Simulation summary

Compound  Space group  Theory  Result
LaAgSi  P63/mmc  r²SCAN  electrons per atom (filled shells, La 5d) 2.0; band centre from the Fermi level (filled shells, La 5d) -2.56 eV; electrons per atom (filled shells, La 4f) 0.2; band centre from the Fermi level (filled shells, La 4f) -1.79 eV; electrons per atom (filled shells, Ag 4d) 9.7; band centre from the Fermi level (filled shells, Ag 4d) -5.55 eV
InCuBa  Pnma  r²SCAN  electrons per atom (filled shells, Ba 5p) 5.9; band centre from the Fermi level (filled shells, Ba 5p) -14.10 eV; electrons per atom (filled shells, Cu 3d) 9.8; band centre from the Fermi level (filled shells, Cu 3d) -2.99 eV; electrons per atom (filled shells, In 5s) 1.5; band centre from the Fermi level (filled shells, In 5s) -5.44 eV
InAgLa  Imm2  r²SCAN  electrons per atom (filled shells, In 5s) 1.2; band centre from the Fermi level (filled shells, In 5s) -5.69 eV; electrons per atom (filled shells, In 5p) 2.4; band centre from the Fermi level (filled shells, In 5p) -1.81 eV
β-MnO2  P42/mnm  r²SCAN+U  electrons per atom (filled shells, Mn 3d) 4.7; band centre from the valence band top (filled shells, Mn 3d) -4.42 eV; electrons per atom (filled shells, O 2p) 4.9; band centre from the valence band top (filled shells, O 2p) -3.42 eV
C20H18Br2O4  P-1  r²SCAN+rVV10  electrons per atom (filled shells, C 2p) 2.7; band centre from the valence band top (filled shells, C 2p) -4.68 eV; electrons per atom (filled shells, H 1s) 0.7; band centre from the valence band top (filled shells, H 1s) -5.35 eV; electrons per atom (filled shells, O 2p) 4.4; band centre from the valence band top (filled shells, O 2p) -3.59 eV
TlPbNpCl6  P-31c  r²SCAN+U  electrons per atom (filled shells, Tl 6s) 2.0; band centre from the valence band top (filled shells, Tl 6s) -4.27 eV; electrons per atom (filled shells, Tl 6p) 0.6; electrons per atom (filled shells, Pb 6s) 2.0; band centre from the valence band top (filled shells, Pb 6s) -7.22 eV; electrons per atom (filled shells, Pb 6p) 1.2
double perovskite RuLa₂NaO₆  -  r²SCAN  electrons per atom (filled shells, La 5d) 1.1; band centre from the valence band top (filled shells, La 5d) -2.99 eV; electrons per atom (filled shells, La 4f) 0.2; band centre from the valence band top (filled shells, La 4f) -2.06 eV; electrons per atom (filled shells, Ru 4d) 5.5; band centre from the valence band top (filled shells, Ru 4d) -4.09 eV
Ba₂Sb₂O₂Se₃  C2/m  r²SCAN+rVV10  electrons per atom (filled shells, Ba 5p) 5.9; band centre from the valence band top (filled shells, Ba 5p) -12.44 eV; electrons per atom (filled shells, Sb 5s) 1.7; band centre from the valence band top (filled shells, Sb 5s) -7.90 eV; electrons per atom (filled shells, Sb 5p) 1.9; band centre from the valence band top (filled shells, Sb 5p) -3.94 eV
BiIn₃  I4/mmm  r²SCAN+rVV10  electrons per atom (filled shells, Bi 6p) 3.0; band centre from the Fermi level (filled shells, Bi 6p) -2.96 eV
Pd8BiTe2  Cm  r²SCAN  electrons per atom (filled shells, Te 5s) 1.7; band centre from the Fermi level (filled shells, Te 5s) -12.91 eV; electrons per atom (filled shells, Te 5p) 4.0; band centre from the Fermi level (filled shells, Te 5p) -5.20 eV
ReHo₃O₇  C222₁  r²SCAN  electrons per atom (filled shells, Ho 5d) 1.2; band centre from the valence band top (filled shells, Ho 5d) -4.54 eV; electrons per atom (filled shells, Re 5d) 4.3; band centre from the valence band top (filled shells, Re 5d) -4.76 eV; electrons per atom (filled shells, O 2p) 4.9; band centre from the valence band top (filled shells, O 2p) -4.19 eV
GaOsThY  Amm2  r²SCAN  electrons per atom (filled shells, Y 4d) 1.9; band centre from the Fermi level (filled shells, Y 4d) -1.81 eV; electrons per atom (filled shells, Th 6d) 2.8; band centre from the Fermi level (filled shells, Th 6d) -2.36 eV; electrons per atom (filled shells, Th 5f) 0.6; band centre from the Fermi level (filled shells, Th 5f) -1.48 eV
ZrCuTlSe₃  Cmcm  r²SCAN  electrons per atom (filled shells, Tl 6s) 1.9; band centre from the valence band top (filled shells, Tl 6s) -5.13 eV; electrons per atom (filled shells, Tl 6p) 0.9; electrons per atom (filled shells, Cu 3d) 9.7; band centre from the valence band top (filled shells, Cu 3d) -2.51 eV; electrons per atom (filled shells, Zr 4d) 2.7
InTlFr₂Cl₆  Fm3̄m  r²SCAN+rVV10  electrons per atom (filled shells, Cl 3p) 5.5; band centre from the valence band top (filled shells, Cl 3p) -2.13 eV
PtIrBa₃  R3̄m  r²SCAN+rVV10  electrons per atom (filled shells, Ba 5p) 6.0; band centre from the Fermi level (filled shells, Ba 5p) -13.96 eV; electrons per atom (filled shells, Ir 5d) 8.2; band centre from the Fermi level (filled shells, Ir 5d) -2.57 eV; electrons per atom (filled shells, Pt 5d) 9.5; band centre from the Fermi level (filled shells, Pt 5d) -3.00 eV
ULi₃Te₄  P2/c  r²SCAN+rVV10  electrons per atom (filled shells, U 6d) 2.7; electrons per atom (filled shells, U 5f) 2.9; band centre from the valence band top (filled shells, U 5f) -0.85 eV; electrons per atom (filled shells, Te 5s) 1.7; band centre from the valence band top (filled shells, Te 5s) -10.19 eV; electrons per atom (filled shells, Te 5p) 4.6
CsP2AtO8  C2/m  r²SCAN  electrons per atom (filled shells, O 2p) 5.0; band centre from the valence band top (filled shells, O 2p) -2.81 eV
Al₁₂Ru₄U₃  P6₃/mmc  r²SCAN  electrons per atom (filled shells, Al 3p) 2.0; band centre from the Fermi level (filled shells, Al 3p) -3.44 eV
Al₃V₄Zr₂N₃  C2/c  r²SCAN  electrons per atom (filled shells, N 2p) 4.1; band centre from the Fermi level (filled shells, N 2p) -5.91 eV
Rh₄Y₃La  R3̄m  r²SCAN  electrons per atom (filled shells, Rh 4d) 8.4; band centre from the Fermi level (filled shells, Rh 4d) -2.36 eV
Sr4Fe3InO12  Im-3m  r²SCAN+U  electrons per atom (filled shells, Fe 3d) 5.6; band centre from the Fermi level (filled shells, Fe 3d) -5.89 eV; electrons per atom (filled shells, In 5s) 0.4; band centre from the Fermi level (filled shells, In 5s) -6.48 eV; electrons per atom (filled shells, In 5p) 0.7; band centre from the Fermi level (filled shells, In 5p) -4.14 eV
Nd₅As₄O₁₂Cl₃  P2/c  r²SCAN  electrons per atom (filled shells, Nd 5d) 1.2; band centre from the valence band top (filled shells, Nd 5d) -3.25 eV; electrons per atom (filled shells, As 4s) 1.3; band centre from the valence band top (filled shells, As 4s) -6.90 eV; electrons per atom (filled shells, As 4p) 1.7; band centre from the valence band top (filled shells, As 4p) -3.74 eV
Ti₄InS₈  R3̄m  r²SCAN  electrons per atom (filled shells, In 5s) 1.5; band centre from the Fermi level (filled shells, In 5s) -4.05 eV; electrons per atom (filled shells, In 5p) 1.2; electrons per atom (filled shells, Ti 3d) 2.7; band centre from the Fermi level (filled shells, Ti 3d) -3.49 eV; electrons per atom (filled shells, S 3p) 4.6
Zn₂Ca₃Ba  P4mm  r²SCAN  electrons per atom (filled shells, Ba 5p) 6.0; band centre from the Fermi level (filled shells, Ba 5p) -14.20 eV; electrons per atom (filled shells, Zn 3d) 10; band centre from the Fermi level (filled shells, Zn 3d) -7.09 eV
TiIrAu  Cmcm  r²SCAN  electrons per atom (filled shells, Ti 3d) 2.8; band centre from the Fermi level (filled shells, Ti 3d) -2.51 eV; electrons per atom (filled shells, Ir 5d) 8.0; band centre from the Fermi level (filled shells, Ir 5d) -3.20 eV; electrons per atom (filled shells, Au 5d) 9.7; band centre from the Fermi level (filled shells, Au 5d) -4.96 eV
Ti₂Sc₂O₇  C2/m  r²SCAN  electrons per atom (filled shells, Sc 3d) 1.1; band centre from the valence band top (filled shells, Sc 3d) -2.30 eV; electrons per atom (filled shells, Ti 3d) 2.0; band centre from the valence band top (filled shells, Ti 3d) -2.57 eV; electrons per atom (filled shells, O 2p) 4.9; band centre from the valence band top (filled shells, O 2p) -1.80 eV
AgSr₄F₁₀  R3̄m  r²SCAN  electrons per atom (filled shells, Ag 4d) 9.3; band centre from the valence band top (filled shells, Ag 4d) -2.45 eV; electrons per atom (filled shells, F 2p) 5.8; band centre from the valence band top (filled shells, F 2p) -3.16 eV
C₇H₈N₂O₄  P1̄  r²SCAN+rVV10  electrons per atom (filled shells, N 2p) 3.6; band centre from the valence band top (filled shells, N 2p) -6.06 eV
ZrYF₇  P2₁  r²SCAN  electrons per atom (filled shells, Y 4d) 0.9; band centre from the valence band top (filled shells, Y 4d) -2.38 eV; electrons per atom (filled shells, Zr 4d) 1.5; band centre from the valence band top (filled shells, Zr 4d) -2.82 eV; electrons per atom (filled shells, F 2p) 5.6; band centre from the valence band top (filled shells, F 2p) -1.65 eV
Pd₂Mg₃Ba  Cmcm  r²SCAN  electrons per atom (filled shells, Ba 5p) 6.0; band centre from the Fermi level (filled shells, Ba 5p) -14.27 eV; electrons per atom (filled shells, Pd 4d) 9.7; band centre from the Fermi level (filled shells, Pd 4d) -3.07 eV
AcLaI₅  P2₁/m  r²SCAN+rVV10  electrons per atom (filled shells, La 5d) 1.9; electrons per atom (filled shells, La 4f) 0.2; band centre from the valence band top (filled shells, La 4f) -2.60 eV; electrons per atom (filled shells, Ac 6d) 2.0; electrons per atom (filled shells, Ac 5f) 0.4; band centre from the valence band top (filled shells, Ac 5f) -3.35 eV
Al₄GaZn₄  I4/mmm  r²SCAN  electrons per atom (filled shells, Zn 3d) 10; band centre from the Fermi level (filled shells, Zn 3d) -7.94 eV; electrons per atom (filled shells, Ga 4s) 1.2; band centre from the Fermi level (filled shells, Ga 4s) -6.06 eV; electrons per atom (filled shells, Ga 4p) 2.3; band centre from the Fermi level (filled shells, Ga 4p) -4.69 eV